{"compound": "SrRu2Ge2", "space_group": "Fddd", "system": "(010) surface, 7.8 Å film", "method": "DFT-HSE06", "remark": "doubtful: it includes the strain energy of another functional's geometry", "surface energy σ [J m⁻²]": 1.75}
{"compound": "monoclinic Ba₈RhAu₂Cu", "space_group": "P2/m, No. 10", "method": "DFT-r2SCAN", "DOS within ~0.4 eV of EF [states/eV per atom]": 0.721}
{"compound": "YSc5Ga6O18", "space_group": "P3", "method": "DFT-r2SCAN", "atomic volume [Å^3/atom]": 11.2}
{"compound": "tetragonal Sr₄Ca₄Si₃Ge", "space_group": "I4mm, No. 107", "method": "SevenNet-l3i5 (machine-learned potential)", "bulk elastic modulus [GPa]": 33}
{"compound": "rhombohedral Ge₂SnN₄", "space_group": "R3m, No. 160", "method": "PBEsol+D3(BJ)", "calculated band gap [eV]": 0.96}
{"compound": "orthorhombic AlSiP₃", "space_group": "Pnma, No. 62", "system": "(100) slab, 8.8 Å film", "method": "SCAN", "remark": "doubtful: the cells may differ in a second way, such as a distortion that only some of them made, so their differences needn't come from the stated change", "ionization energy [eV]": 5.04}
{"compound": "tetragonal K₂MnI₅", "space_group": "I4mm, No. 107", "system": "(100) slab, 12.5 Å film", "method": "r2SCAN+rVV10", "magnetic moment [μB/atom]": 0.50}
{"compound": "R-phase BiFeO₃", "system": "Rh_{Bi}, 1 in 8", "method": "PBEsol+DMFT", "largest paramagnetic-state d-shell local moment at long times [Bohr magnetons]": 4.706, "largest instantaneous d-electron local moment [Bohr magnetons]": 4.733}
{"compound": "NaFe2Sb2", "space_group": "I4/mmm", "system": "(100) surface, 6.9 Å film", "method": "DFT-PBEsol", "work function Φ [eV]": 3.80}
{"compound": "monoclinic HgWO₄", "space_group": "C2/c, No. 15", "method": "DFT-HSE06", "calculated largest energy gap near the Fermi level [eV]": 3.737, "calculated energy gap between occupied and unoccupied states [eV]": 3.737}
{"compound": "monoclinic Ga₃BNP₃", "space_group": "Cm, No. 8", "method": "DFT-r2SCAN", "length of lattice vector a [Å]": 7.073, "b-axis length [Å]": 7.121, "cell length c [Å]": 5.987, "volumetric mass density [g/cm³]": 4.392, "average distance from each atom to its closest neighbor [Å]": 1.918, "conventional unit cell angle β [degrees]": 124.9}
{"compound": "monoclinic BeZnS₂", "space_group": "Cm, No. 8", "method": "DFT-HSE06", "calculated smallest direct gap [eV]": 4.442}